First-principles data

We ran transition-state theory on rev-vdW-DF2//r²SCAN+rVV10 on the reaction HfCl4 → HfCl3* + Cl* on OH-terminated monoclinic HfO2(-111) (2.3 terminal and 2.3 bridging OH nm⁻²) (1.31 nm² supercell, gas pressure 10 Pa) (remark: this method missed its lab check on sticking probabilities; a higher saddle may lie on the way; other bonds change too) and found that its decadic logarithm of the rate coefficient in s⁻¹ for reaction out of the adsorbed state at 250 °C is 8.9. We ran LAK on r²SCAN geometries on an In atom (bonded to 5 O; to 6 O without the defect; 2.74 Å from the defect) at interstitial H (charge -1; as a hydroxyl; nearest metals In at 2.6 Å, In at 2.7 Å, In at 2.7 Å, In at 3.2 Å and In at 3.2 Å) in amorphous In2O3 (remark: such values missed their lab check, which had only other elements; a learned potential made the glass; it may ionize in a larger cell; metals trap two of the electrons, and in HSE06 such forms are almost never as stable as charge +1; includes a lasting rearrangement of the glass) and found that its QCC C_Q for In-115 is -266 MHz.